Simulation summary

Task: estimate the PET-MAD-S 1.6+D3(BJ) (machine-learned potential) result for ordered Cd0.5Hg0.5Se (space group Cm, No. 8) (biaxially strained by -1.5% in the (001) plane) (remark: without LO-TO splitting).
Answer: highest phonon wavenumber at q = 0 (without LO–TO splitting) 190 cm⁻¹

Task: estimate the HSE result for YAu5 intermetallic (space group P6/mmm, No. 191) (remark: without LO-TO splitting).
Answer: highest phonon wavenumber at q = 0 (without LO–TO splitting) 210 cm⁻¹

Q: What does PET-OMat-S (machine-learned potential) give for TaAu intermetallic (space group P4/mmm, No. 123) (in the unit cell of TaPt) (remark: without LO-TO splitting)?
A: The highest phonon wavenumber at q = 0 (without LO–TO splitting) is 174 cm⁻¹.

Task: estimate the r²SCAN result for Al3NP2 (space group P3m1, No. 156) (remark: without LO-TO splitting).
Answer: highest phonon wavenumber at q = 0 (without LO–TO splitting) 692 cm⁻¹